* amorphous In-Ga oxide (In:Ga = 2:1), In atom (with a share of the trapped electrons; neighbours O at 2.14, 2.19, 2.23, 2.27 and 2.44 Å; nearest metal Ga at 3.14 Å; 2.06 Å from the defect) at an O vacancy (charge 0; the missing O was bonded to 2 In and 2 Ga; nearest metals Ga at 1.6 Å, In at 2.1 Å, Ga at 2.2 Å, In at 2.4 Å and Ga at 3.4 Å): DFT (r2SCAN) (remark: a learned potential made the glass; the structure isn't a minimum in HSE06) number of s electrons gained within the atom's sphere on introducing the defect 0.05
* α-Al2O3 in R-3c, interstitial Ta, net spin 2 μB at charge -1 and 1 μB at charge -2, in a metastable form at charge -1: hybrid DFT (HSE06) (remark: one charge is never the lowest (negative U)) transition level ε(−/2−) measured from the VBM 6.01 eV, transition level ε(−/2−) measured down from the CBM 2.11 eV
* decomposition of SiH3CH3* to SiH2CH3* + H* over silicon-terminated Mo3Si(110) with preadsorbed fluorine (17.7 atoms/nm²), 1.35 nm² surface supercell: harmonic transition-state theory on rev-vdW-DF2 (remark: this method missed its lab check on clean surfaces' barriers; the surface itself rearranges; the layer rearranges into a higher form than its reference, and a lower one may exist; an adsorbed state may be short-lived) log10(k_rev/s⁻¹) at 300 °C, per site at unit coverages 2.7
* rutile stannic oxide, point defect P_O, q = +3, P displaced from the lattice site on relaxation, similar to a vacancy–interstitial complex: r2SCAN + T-matrix (remark: not checked against measurements; the defect's scattering is probably a little low; a charged defect's resonance can depend on the cell's size) frequency of the lowest phonon-scattering resonance, sharp or broad, determined from scattering phase shifts 2.1 THz
* polar o-phase (Pca21) ZrO2 (111) film with 6 layers of metal ions and vacuum on both sides, polar axis c, with 1 × (OH⁻ added on the positive face and H⁺ added on the negative face), doped with 2 N for O and 1 O vacancy per 46 Å² cell, dopants in the outermost cation layer at the polarization's negative face: PBEsol on r2SCAN+rVV10 geometries (remark: not checked against measurements; includes a lasting rearrangement of the host) N solution energy E_sol (NH3 as source, H2O as by-product) 2.201 eV per N
* the reaction Si2H6* → SiH3SiH2* + H* on Ru/Si-terminated CsCl-type RuSi(110) precovered with 3.1 PF3 per nm², 0.97 nm² cell: harmonic transition-state theory on r2SCAN+rVV10//rev-vdW-DF2 (remark: the same calculation in rev-vdW-DF2 missed its lab check on clean surfaces' barriers; an adsorbate has partly split; it may split as it lands) log10 of the forward rate coefficient in s⁻¹ at 200 °C 3.6, log10 of the forward rate coefficient in s⁻¹ at 300 °C 5.2, log10 of the forward rate coefficient in s⁻¹ at 400 °C 6.4
* amorphous InGaZnO_x (In/Ga/Zn molar ratio 1/2/1), Ga atom (bonded to 3 O; to 4 O without the defect; 2.36 Å from the defect) at an O vacancy holding one H (charge +1; as H on metal; the missing O was bonded to 1 In and 2 Ga; nearest metals Ga at 1.9 Å, In at 2.1 Å, Ga at 2.4 Å, Zn at 2.8 Å and In at 3.6 Å): DFT (r2SCAN) (remark: such values missed their lab check; a learned potential made the glass) NQCC C_Q for Ga-71 64.1 MHz, asymmetry parameter of the nuclear quadrupole interaction 0.20
* zinc-blende gallium(III) arsenide, (Si_As + Ga_As) complex, charge-state-specific ground-state geometry: DFT (r2SCAN) (remark: the spin is unsure) transition level ε(0/−) measured from the VBM 0.20 eV, dε(0/-1)/dP, referenced to the VBM 1 meV/GPa, pressure coefficient of the depth of the (0/-1) charge transition level below the conduction band edge 110 meV/GPa
* clean (110) surface of In0.5Ga0.5As, surface Ga atom (bonded to 3 As, and to N of the adsorbate; 0.6 Å below the adsorbate-free surface's top heavy atom) beside intact adsorbed N2H4, areal coverage of 0.69 per square nanometer: r2SCAN on r2SCAN+rVV10 geometries (remark: the alloy is an ordered stand-in) Bader effective charge of gallium in the ground state 0.83 e, atoms-in-molecules (AIM) charge on Ga with the core vacancy present and its charge counted 0.77 e
* the reaction Ir(C2H4)2(Cp)* → Ir(C2H4)2* + (Cp)* on Ir(111) precovered with 7.4 O per nm², 1.61 nm² cell: harmonic transition-state theory on r2SCAN+rVV10//rev-vdW-DF2 (remark: the same calculation in rev-vdW-DF2 missed its lab check on clean surfaces' barriers; the barrier may be far too high, as the path may not begin at the reactant's lowest pose; any barrier to entering the layer is left out; DFT didn't follow the whole path; may be too fast, as any rise to the separated fragments isn't counted) decadic logarithm of the reactive sticking coefficient at 300 °C in the absence of blocking by the layer -5.8
* CO2 on O-precovered Rh(211) (7.5 O/nm²), 1.07 nm² surface supercell: rev-vdW-DF2 (remark: this method missed its lab check on clean surfaces; it binds differently on the clean surface) shift in adsorption energy vs. the clean surface (positive if weaker) 0.40 eV
* adsorbate-free β-Si3N4(0001), C atom (in C5MoO5; bonded to O and Mo; one of 3 alike) of reacted Mo(CO)6 (split into C5MoO5 (on N and Si) and CO (on N and Si)), areal coverage of 0.67 per square nanometer: HSE06 ΔSCF on r2SCAN+rVV10 geometries (remark: its lab check passed, but had no case like this; the surface is metastable, as it has a lower form; other products may be lower) C 1s binding energy (referenced to the vacuum level of the adsorbate-free surface, calibrated to one measured line) 292.45 eV